First-principles data

crystal; space group; functional; E_form [eV per atom]
Cu₂LaNi₂Sc; P3̄m1, #164; DFT (r2SCAN); -0.26